First-principles data

According to r²SCAN+rVV10//rev-vdW-DF2, the reaction Al(CH3CH(CH2)CH3)2Br* → Al(CH3CH(CH2)CH3)2* + Br* on Al-terminated D023-ZrAl3(110) (remark: the same calculation in rev-vdW-DF2 missed its lab check; a lower path, on which other bonds change too, may exist) has an energy barrier for the surface reaction from the adsorbed initial state of 0.21 eV and an apparent activation energy relative to the gas-phase reactant of -1.63 eV.
According to rev-vdW-DF2, an ordered monolayer of the sulfonic acid C4H10O3S (R-SO3H → RSO3* + ½ H2, R = butyl) on pristine (110) face of RuAl (remark: not checked against measurements; r2SCAN+rVV10's magnetism here may be an artefact; a small difference, which magnifies errors) has a differential reaction energy per molecule from 3.19 to 3.99 molecules/nm² (negative = favorable) of -1.8 eV.
At the rev-vdW-DF2//r²SCAN+rVV10 level, the ligand transfer F* + B(CH3)3 → CH3* + BF(CH3)2, which hands CH3 to a top Al atom (originally bonded to 2 O and 2 F) on fluorinated α-Al2O3(0001) with 10.2 F/nm² (1.37 nm² surface cell) (remark: not checked against measurements; the starting site has a lower form) shows an E(most strongly bound state found) − E(separated reactants) of -0.68 eV and an energy of the separated products relative to the most strongly bound state found of 0.72 eV.
According to ωB97M-V/C-PCM//B3LYP-D4, the solution-phase reaction H2O + Si(OH)3(SiH2F) → SiH3F + Si(OH)4 (solvent: water) (pure water as a continuum only, non-dissociated solutes at 1 mol/L) (remark: checked against only a few measurements) has a Gibbs free energy of reaction at 25 °C of -141.1 kJ mol⁻¹.
According to r²SCAN, a Ga atom (bonded to 5 O; to 4 O without the defect; 3.35 Å from the defect) at interstitial H (charge -1; as H on metal; nearest metals Ga at 1.6 Å, Zn at 1.8 Å, Zn at 3.0 Å, Ga at 3.4 Å and Ga at 3.4 Å) in amorphous ternary oxide containing gallium and zinc in a mole ratio of 2 to 1 (remark: not checked against measurements; a learned potential made the glass; usually not the lowest form at this charge; without the cell's charged background, about 0.2 eV higher per unit of positive charge; with the core hole its sign may differ) has an initial-state ΔBE(Ga 1s) vs. the Ga mean in the defect-free film of -0.37 eV and an initial-state Ga 1s core-level shift (CLS) from the same atom's binding energy in the pristine structure of -0.28 eV.
According to rev-vdW-DF2, CO on Al/Ni-terminated NiAl(110) in the presence of preadsorbed Al(CH3) (4.3 × 10¹⁴ cm⁻²) (surface cell area 0.94 nm²) has a minimum bond length from adsorbed-species carbon to surface nickel of 1.76 Å and a C–O bond length in the adsorbate of 1.16 Å.
At the r²SCAN+rVV10 level, a C atom (bonded to H and 2 C, and to La of the surface) of intact adsorbed acetylacetone (enol) on clean hexagonal La2O3(0001) (coverage 0.83 × 10¹⁴ cm⁻²) (remark: at best metastable, as a reacted form is lower) shows a bond distance R(C–H) of 1.09 Å, a shortest C–C bond length of 1.37 Å, a longest C-C bond distance of 1.51 Å, a C–La bond length to the surface of 2.87 Å and a vertical position with respect to the top non-H surface atom prior to adsorption of 2.1 Å.
At the rev-vdW-DF2 level, substitutional Nb at a site 2.2 Å below the Ta(110) surface (remark: this method missed its lab check on pure metals) shows a reaction energy ΔE for host + Nb(s) → Nb-substituted host + Ta(s) of 0.00 eV and a seg. energy (ref. like site at depth 4.6 Å, negative favors this site) of 0.02 eV.
At the ωB97M-V//ωB97X-D3(BJ) level, the abstraction reaction B(CH3)3 + O → B(CH2)(CH3)2 + OH in the gas phase shows a κ_Eckart (highest TS, 100 °C) of 2.8, a κ_Eckart (highest TS, 200 °C) of 1.9, a κ_Eckart (highest TS, 300 °C) of 1.6 and a κ_Eckart (highest TS, 400 °C) of 1.4.
At the r²SCAN level, In-site Mn at the 90° P-core Shockley partial in InP in No. 216 (Burgers vector 1/6⟨112⟩, line along ⟨110⟩, glide plane (111), core structure: glide set, with the double-period reconstruction, one defect per 16.7 Å of line) (remark: not checked against measurements) shows a (0/-1) transition level above the bulk valence band maximum for the defect in bulk material of 0.17 eV.
At the HSE06 level, a Mg–Cd defect pair (Mg_Ga–Cd_Ga) in wurtzite GaN in No. 186 (charge -1, spin 1/2, about Cs symmetry, nucleus: Mg with 4 N at 2.02 to 2.05 Å, part of the defect, 2.05 Å from the atom with the most spin) (remark: the isotropic part lacks core polarization) shows an A_iso(²⁵Mg) of 3.78 MHz and a b(²⁵Mg) = (A∥ − a)/2 of -0.58 MHz.
At the r²SCAN level, one impact of a neutral 25 eV Ar atom on free-standing SLG (θ_i = 0°, aim point 0.1 Å off the centre of the largest gap between the top atoms, impact parameters 1.32 Å and 1.36 Å to two C atoms at the top, T = 0 K, at the instant of maximum force on the projectile) (remark: not checked against measurements; one trajectory, not a mean) shows a potential energy with respect to the substrate at rest and the projectile at infinite separation of 14.74 eV.
According to r²SCAN, an O atom (bonded to 1 In, 2 Ga and 1 Zn; 3.01 Å from the defect) at an O vacancy holding one H (charge +1; as H on metal; the missing O was bonded to 2 Ga and 2 Zn; nearest metals Zn at 1.8 Å, Ga at 1.9 Å, Ga at 2.4 Å, Zn at 2.4 Å and Ga at 3.5 Å) in amorphous multicomponent oxide with In, Ga and Zn cations in a mole ratio of 1:3:6 (remark: not checked against measurements; a learned potential made the glass; without the cell's charged background, about 0.2 eV higher per unit of positive charge; with the core hole its sign may differ) has an initial-state ΔBE(O 1s) vs. the O mean in the defect-free film of 0.97 eV and an initial-state O 1s core-level shift (CLS) from the same atom's binding energy in the pristine structure of 0.06 eV.
According to LAK on r²SCAN geometries, cubic BN (F-43m) with Se on 6.25% of the N sites (5.3×10²¹ cm⁻³) (periodic array of neutral dopants, at the undoped r2SCAN lattice, no spin-orbit coupling) (remark: not checked against measurements) has a mean position above E_v of the Se d level in the conduction band of 8.16 eV, a lowest energy of the selenium d level in the conduction band, referenced to the top of the valence band of 7.98 eV, an energy above the valence band edge of the top of the Se d level in the conduction band of 8.43 eV, an electron filling of the selenium d level resonant with the conduction band of 0.0 % and a projection of the conduction-band Se d level onto the Se atom of 32 %.
At the r²SCAN with a full core hole level, an O atom (neighbours In at 2.12 Å (which has 6 O), In at 2.15 Å (6 O), In at 2.15 Å (6 O), In at 2.49 Å (6 O)) in amorphous multicomponent oxide with In, Ga and Zn cations in a mole ratio of 10:1:1 (non-defective cell, melt-quench realization 6, spectrum broadened by 1 eV, photon energies calibrated using the experimental ZnO peak) (remark: not checked against measurements; a learned potential made the glass) shows an oxygen K-edge photoabsorption cross section at peak 1 of 2 of 0.87 Mb and an O K-edge absorption cross section at the 2nd of 2 peaks of 0.82 Mb.
According to HSE06 on r²SCAN geometries, an O atom (bonded to 2 Ga and 2 Zn; to 2 Ga and 1 Zn without the defect; 2.56 Å from the defect) at an O vacancy holding one H (charge -1; as H on metal; the missing O was bonded to 2 Ga and 2 Zn; nearest metals Zn at 1.3 Å, Ga at 1.9 Å, Ga at 2.4 Å, Zn at 2.5 Å and Zn at 2.9 Å) in amorphous multicomponent oxide with In, Ga and Zn cations in a mole ratio of 1:1:4 (remark: such values missed their lab check; a learned potential made the glass; metals trap two of the electrons, and in HSE06 such forms are almost never as stable as charge +1) has a ¹⁷O quadrupolar coupling constant C_Q of 4.07 MHz.
According to r²SCAN+rVV10//rev-vdW-DF2, the surface reaction SiH2Cl2* → SiHCl2* + H* over CoSi(100) (Co/Si termination) at an iPr-amd coverage of 1.3 per nm² (1.56 nm² cell, iPr-amd: N,N'-diisopropylacetamidinate) (remark: the same calculation in rev-vdW-DF2 missed its lab check on clean surfaces' barriers; the slab's lower magnetic state isn't used) has an E_a,rev (from separately adsorbed products) of 0.59 eV and an apparent activation energy relative to the gas-phase reactant of -1.74 eV.
At the r²SCAN level, an In atom (bonded to 6 O; 3.64 Å from the defect) at an O vacancy holding one H (charge +1; as H on metal; the missing O was bonded to 2 In and 2 Zn; nearest metals Zn at 1.9 Å, In at 2.1 Å, In at 2.2 Å, Zn at 2.3 Å and Zn at 3.0 Å) in amorphous ternary oxide containing indium and zinc in a mole ratio of 1 to 1 (remark: not checked against measurements; a learned potential made the glass; without the cell's charged background, about 0.2 eV higher per unit of positive charge; with the core hole its sign may differ) shows an initial-state ΔBE(In 1s) vs. the In mean in the defect-free film of -0.30 eV and an initial-state In 1s core-level shift (CLS) from the same atom's binding energy in the pristine structure of -0.02 eV.
According to r²SCAN, an O atom (bonded to 1 In and 2 Ga; 2.98 Å from the defect) at an O vacancy (charge 0; the missing O was bonded to 2 In and 2 Ga; nearest metals In at 1.9 Å, Ga at 1.9 Å, Ga at 2.4 Å, In at 2.4 Å and In at 3.6 Å) in amorphous multicomponent oxide with In, Ga and Zn cations in a mole ratio of 2:3:1 (remark: not checked against measurements; a learned potential made the glass; with the core hole its sign may differ) has an initial-state ΔBE(O 1s) vs. the O mean in the defect-free film of 0.04 eV and an initial-state O 1s core-level shift (CLS) from the same atom's binding energy in the pristine structure of -0.15 eV.
At the harmonic transition-state theory on rev-vdW-DF2 level, the splitting of adsorbed CO into C and O adatoms on Al/Co-terminated CoAl(110) (remark: this method missed its lab check on barriers) shows a lg(k_rev/s⁻¹) at 300 °C, site-normalised, unit coverages of -1.4.
At the DD-r²SCAN level, F on O's site next to interstitial H in HfZrO4 in Pc (on the O site with 1 Hf + 2 Zr neighbours at a mean 2.11 Å, net spin 0 μB at charge +2 and 1 μB at charge +1) (remark: one charge is never the lowest (negative U); the pair isn't bound at some charges; the host also self-traps holes; such values missed their lab check) shows a photon energy of vertical emission on hole capture at charge +1, if radiative of 4.45 eV.
According to DD-r²SCAN, a Te–Sn defect pair (Te_Si–Sn_Si) in diamond cubic Si in No. 227 (total spin moment of 0 μB in the +2 charge state and 1 μB in the +1 charge state) has a mass-weighted displacement ΔQ between charge states +2 and +1 of 0.99 amu^½ Å and a largest atom displacement on changing charge state, +2/+1 of 0.05 Å.
According to DD-PBE0 on HSE06 geometries, a Tc substitutional on Ge in rutile GeO2 (charge -1, spin 1, about D2h symmetry, nucleus: Ge with 6 O at 1.85 to 1.93 Å, 3.42 Å from the atom with the most spin, mean of 4 alike) has a C_Q(⁷³Ge) of 11.1 MHz and a spin density integrated over the atom's Voronoi cell of -0.001 electrons.
According to LAK on r²SCAN geometries, a Ga atom (bonded to 4 O at 1.82 to 1.86 Å) in amorphous multicomponent oxide with In, Ga and Zn cations in a mole ratio of 3:1:1 (melt-quench model no. 8, without defects) (remark: such values missed their lab check; a learned potential made the glass) has a ⁷¹Ga quadrupole coupling C_Q (eQV_zz/h) of 14.8 MHz.